crystal, symmetry, functional, theoretical bandgap [eV]
Y3CuSnS7, P63, mBEEF, 1.94